Simulation summary

Q: What does optB88-vdW//rev-vdW-DF2 give for the reaction TaBr5(g) + 3/2 Si3H8(g) → TaSi2(s) + 5/2 SiBr2(g) + 6 H2(g) (remark: this method missed its lab check, putting depositions too far uphill)?
A: The reaction energy from total electronic energies is 1.93 eV, the ΔG_rxn (200 °C, each gas at 1 bar) is -1.72 eV, the ΔG_rxn (300 °C, each gas at 1 bar) is -2.40 eV and the ΔG_rxn (400 °C, each gas at 1 bar) is -3.09 eV.

Task: estimate the r2SCAN+rVV10//rev-vdW-DF2 result for the reaction Co(acac)3(g) + Al(CH3)3(g) → CoAl(s) + 4 CH3CCH(g) + 6 CO(g) + 7 H2(g) (acac: acetylacetonate) (remark: this method missed its lab check, putting depositions too far uphill).
Answer: reaction energy from total electronic energies 18.72 eV, ΔG_rxn (200 °C, each gas at 1 bar) 6.28 eV, ΔG_rxn (300 °C, each gas at 1 bar) 4.12 eV and ΔG_rxn (400 °C, each gas at 1 bar) 1.96 eV

Task: estimate the rev-vdW-DF2 result for the reaction Co(acac)2(g) + SiHCl3(g) + 2 H2(g) → CoSi(s) + 2 CH3CCH(g) + C2H4(g) + 2 CO(g) + 3 HCl(g) + 2 H2O(g) (acac: acetylacetonate) (remark: this method missed its lab check, putting depositions too far uphill).
Answer: reaction energy from total electronic energies 7.17 eV, ΔG_rxn (200 °C, each gas at 1 bar) 2.15 eV, ΔG_rxn (300 °C, each gas at 1 bar) 1.17 eV and ΔG_rxn (400 °C, each gas at 1 bar) 0.21 eV

Q: What does optB88-vdW//rev-vdW-DF2 give for the reaction Mo(N(CH3)2)4(g) + 2/3 Si3H8(g) → MoSi2(s) + 4 HN(CH3)2(g) + 2/3 H2(g) (remark: this method missed its lab check, putting depositions too far uphill)?
A: The reaction energy from total electronic energies is -2.82 eV, the ΔG_rxn (200 °C, each gas at 1 bar) is -4.36 eV, the ΔG_rxn (300 °C, each gas at 1 bar) is -4.73 eV and the ΔG_rxn (400 °C, each gas at 1 bar) is -5.09 eV.

Q: What does optB88-vdW//rev-vdW-DF2 give for the reaction Ti(CH3)2Cp2(g) + 7 AlH3(N(CH3)3)(g) → Al3Ti(s) + 2 AlCp(g) + 2 AlH2(CH3)(g) + 7 N(CH3)3(g) + 17/2 H2(g) (remark: this method missed its lab check, putting depositions too far uphill)?
A: The reaction energy from total electronic energies is 4.68 eV, the ΔG_rxn (200 °C, each gas at 1 bar) is -3.22 eV, the ΔG_rxn (300 °C, each gas at 1 bar) is -4.73 eV and the ΔG_rxn (400 °C, each gas at 1 bar) is -6.23 eV.

Task: estimate the optB88-vdW//rev-vdW-DF2 result for the reaction Rh(cod)Cp(g) + 1/2 CH3CH(CH3)OH(g) → Rh(s) + cod(g) + CpH(g) + 1/2 CH3C(CH3)O(g) (cod: 1,5-cyclooctadiene) (remark: this method missed its lab check, putting depositions too far uphill).
Answer: reaction energy from total electronic energies 0.52 eV, ΔG_rxn (200 °C, each gas at 1 bar) -0.51 eV, ΔG_rxn (300 °C, each gas at 1 bar) -0.71 eV and ΔG_rxn (400 °C, each gas at 1 bar) -0.90 eV

Task: estimate the r2SCAN+rVV10//rev-vdW-DF2 result for the reaction 2 NiAl(s) + AlH(CH3)2(g) → Ni2Al3(s) + 1/4 C(s) + 7/4 CH4(g) (remark: this method missed its lab check, putting depositions too far uphill).
Answer: reaction energy from total electronic energies -2.14 eV, ΔG_rxn (200 °C, each gas at 1 bar) -2.07 eV, ΔG_rxn (300 °C, each gas at 1 bar) -2.08 eV and ΔG_rxn (400 °C, each gas at 1 bar) -2.09 eV

Task: estimate the optB88-vdW//rev-vdW-DF2 result for the reaction 7/12 NbSi2(s) + SiH3N(CH3)2(g) → 1/4 Si3N4(s) + 7/12 NbC(s) + 17/12 SiC(s) + 9/2 H2(g) (remark: not checked against measurements).
Answer: reaction energy from total electronic energies -1.89 eV, ΔG_rxn (200 °C, each gas at 1 bar) -4.18 eV, ΔG_rxn (300 °C, each gas at 1 bar) -4.51 eV and ΔG_rxn (400 °C, each gas at 1 bar) -4.85 eV

Task: estimate the RPBE//rev-vdW-DF2 result for the overall reaction 2 RuH2(PF3)4(g) + 6 SiH2I2(g) → Ru2Si3(s) + 3 SiI4(g) + 8 PF3(g) + 8 H2(g) (remark: this method missed its lab check, putting depositions too far uphill).
Answer: reaction energy from total electronic energies 0.73 eV, ΔG_rxn (200 °C, each gas at 1 bar) -6.64 eV, ΔG_rxn (300 °C, each gas at 1 bar) -8.02 eV and ΔG_rxn (400 °C, each gas at 1 bar) -9.39 eV

Q: What does optB88-vdW//rev-vdW-DF2 give for the reaction 2 Ni(CH2CHCH2)Cp(g) + SiCl4(g) + 8/5 H2(g) → Ni2Si(s) + 16/5 CpH(g) + 4 HCl(g) (remark: this method missed its lab check, putting depositions too far uphill)?
A: The reaction energy from total electronic energies is 1.19 eV, the ΔG_rxn (200 °C, each gas at 1 bar) is -0.79 eV, the ΔG_rxn (300 °C, each gas at 1 bar) is -1.17 eV and the ΔG_rxn (400 °C, each gas at 1 bar) is -1.55 eV.

Q: What does r2SCAN+rVV10//rev-vdW-DF2 give for the reaction 1/2 [IrCl3]2(g) + 1/2 SiH4(g) → Ir(s) + 1/2 SiHCl3(g) + 3/2 HCl(g) (remark: this method missed its lab check, putting depositions too far uphill)?
A: The reaction energy from total electronic energies is -3.28 eV, the ΔG_rxn (200 °C, each gas at 1 bar) is -3.90 eV, the ΔG_rxn (300 °C, each gas at 1 bar) is -4.03 eV and the ΔG_rxn (400 °C, each gas at 1 bar) is -4.15 eV.

Q: What does optB88-vdW//rev-vdW-DF2 give for the reaction 2 Co(CH2CHCH2)(CO)3(g) + 1/2 Si2Cl6(g) + 5/2 H2(g) → Co2Si(s) + 3/2 CH3CHCH2(g) + 3/4 C2H4(g) + 6 CO(g) + 3 HCl(g) (remark: this method missed its lab check, putting depositions too far uphill)?
A: The reaction energy from total electronic energies is 5.41 eV, the ΔG_rxn (200 °C, each gas at 1 bar) is 0.70 eV, the ΔG_rxn (300 °C, each gas at 1 bar) is -0.23 eV and the ΔG_rxn (400 °C, each gas at 1 bar) is -1.14 eV.

Task: estimate the rev-vdW-DF2 result for the reaction Ru(C2H5)Cp(CO)2(g) + 19/2 O2(g) → Ru(s) + 7 CO2(g) + 2 CO(g) + 5 H2O(g) (remark: this method missed its lab check, putting depositions too far uphill).
Answer: reaction energy from total electronic energies -37.89 eV, ΔG_rxn (200 °C, each gas at 1 bar) -39.92 eV, ΔG_rxn (300 °C, each gas at 1 bar) -40.37 eV and ΔG_rxn (400 °C, each gas at 1 bar) -40.82 eV

Q: What does rev-vdW-DF2 give for the reaction 6 Al(C2H5)3(g) + Ru(CO)4(g) → RuAl6(s) + 9 C2H4(g) + 9 C2H6(g) + 4 CO(g) (remark: this method missed its lab check, putting depositions too far uphill)?
A: The reaction energy from total electronic energies is 0.93 eV, the ΔG_rxn (200 °C, each gas at 1 bar) is -8.49 eV, the ΔG_rxn (300 °C, each gas at 1 bar) is -10.32 eV and the ΔG_rxn (400 °C, each gas at 1 bar) is -12.09 eV.

Q: What does r2SCAN+rVV10//rev-vdW-DF2 give for the reaction MoOCl4(g) + CO(g) → Mo(s) + CO2(g) + 2 Cl2(g) (remark: this method missed its lab check, putting depositions too far uphill)?
A: The reaction energy from total electronic energies is 3.79 eV, the ΔG_rxn (200 °C, each gas at 1 bar) is 3.31 eV, the ΔG_rxn (300 °C, each gas at 1 bar) is 3.21 eV and the ΔG_rxn (400 °C, each gas at 1 bar) is 3.11 eV.

Task: estimate the RPBE//rev-vdW-DF2 result for the reaction 7/6 Al(CH3)3(g) + TiI4(g) → TiAl(s) + 1/6 AlI3(g) + 7/2 CH3I(g) (remark: this method missed its lab check, putting depositions too far uphill).
Answer: reaction energy from total electronic energies 3.24 eV, ΔG_rxn (200 °C, each gas at 1 bar) 2.64 eV, ΔG_rxn (300 °C, each gas at 1 bar) 2.51 eV and ΔG_rxn (400 °C, each gas at 1 bar) 2.39 eV

Q: What does r2SCAN+rVV10//rev-vdW-DF2 give for the reaction TiBr4(g) + 7/4 N2H4(g) → TiN(s) + 3/4 N2(g) + 4 HBr(g) + NH3(g) (remark: this method missed its lab check, putting depositions too far uphill)?
A: The reaction energy from total electronic energies is 0.00 eV, the ΔG_rxn (200 °C, each gas at 1 bar) is -2.39 eV, the ΔG_rxn (300 °C, each gas at 1 bar) is -2.77 eV and the ΔG_rxn (400 °C, each gas at 1 bar) is -3.15 eV.

Q: What does rev-vdW-DF2 give for Co(CO)4(g) → Co(s) + 4 CO(g) (remark: this method missed its lab check, putting depositions too far uphill)?
A: The reaction energy from total electronic energies is 2.36 eV, the ΔG_rxn (200 °C, each gas at 1 bar) is 0.28 eV, the ΔG_rxn (300 °C, each gas at 1 bar) is -0.11 eV and the ΔG_rxn (400 °C, each gas at 1 bar) is -0.50 eV.

Q: What does r2SCAN+rVV10//rev-vdW-DF2 give for the reaction Co(CH2CHCH2)(CO)3(g) + 2/3 Si3H8(g) → CoSi2(s) + CH3CHCH2(g) + 3 CO(g) + 13/6 H2(g) (remark: this method missed its lab check, putting depositions too far uphill)?
A: The reaction energy from total electronic energies is 0.21 eV, the ΔG_rxn (200 °C, each gas at 1 bar) is -2.65 eV, the ΔG_rxn (300 °C, each gas at 1 bar) is -3.20 eV and the ΔG_rxn (400 °C, each gas at 1 bar) is -3.74 eV.

Q: What does r2SCAN+rVV10//rev-vdW-DF2 give for the reaction Ni(tmeda)Cl2(g) + 5/2 AlH(CH3)2(g) → NiAl(s) + 5/6 Al(CH3)3(g) + 2/3 AlCl3(g) + tmeda(g) + 5/2 CH4(g) (tmeda: tetramethylethylenediamine) (remark: this method missed its lab check, putting depositions too far uphill)?
A: The reaction energy from total electronic energies is -5.08 eV, the ΔG_rxn (200 °C, each gas at 1 bar) is -5.58 eV, the ΔG_rxn (300 °C, each gas at 1 bar) is -5.72 eV and the ΔG_rxn (400 °C, each gas at 1 bar) is -5.84 eV.

Task: estimate the RPBE//rev-vdW-DF2 result for the reaction WCl6(g) + 7 SiHCl3(g) → WSi2(s) + 5 SiCl4(g) + 7 HCl(g) (remark: this method missed its lab check, putting depositions too far uphill).
Answer: reaction energy from total electronic energies 1.06 eV, ΔG_rxn (200 °C, each gas at 1 bar) -1.17 eV, ΔG_rxn (300 °C, each gas at 1 bar) -1.60 eV and ΔG_rxn (400 °C, each gas at 1 bar) -2.03 eV

Q: What does RPBE//rev-vdW-DF2 give for the reaction Ni(iPr-dad)2(g) + 3 Al(N(CH3)2)3(g) → NiAl3(s) + 3 HN(CH3)2(g) + 6 CH3CCH(g) + 10 HCN(g) + 31/2 H2(g) (iPr-dad: 1,4-diisopropyl-1,4-diazabutadiene) (remark: this method missed its lab check, putting depositions too far uphill)?
A: The reaction energy from total electronic energies is 27.94 eV, the ΔG_rxn (200 °C, each gas at 1 bar) is 1.61 eV, the ΔG_rxn (300 °C, each gas at 1 bar) is -2.91 eV and the ΔG_rxn (400 °C, each gas at 1 bar) is -7.46 eV.

Task: estimate the r2SCAN+rVV10//rev-vdW-DF2 result for the reaction ScCp3(g) + 3 Al(CH3)3(g) → Al3Sc(s) + 24/5 CpH(g) + 33/5 H2(g) (remark: this method missed its lab check, putting depositions too far uphill).
Answer: reaction energy from total electronic energies 7.31 eV, ΔG_rxn (200 °C, each gas at 1 bar) 2.78 eV, ΔG_rxn (300 °C, each gas at 1 bar) 2.06 eV and ΔG_rxn (400 °C, each gas at 1 bar) 1.34 eV

Q: What does RPBE//rev-vdW-DF2 give for the reaction TiBr4(g) + 8 SiH3Cl(g) → TiSi2(s) + 2 SiBr2(g) + 4 SiCl2(g) + 12 H2(g) (remark: this method missed its lab check, putting depositions too far uphill)?
A: The reaction energy from total electronic energies is 8.05 eV, the ΔG_rxn (200 °C, each gas at 1 bar) is 2.16 eV, the ΔG_rxn (300 °C, each gas at 1 bar) is 1.08 eV and the ΔG_rxn (400 °C, each gas at 1 bar) is -0.03 eV.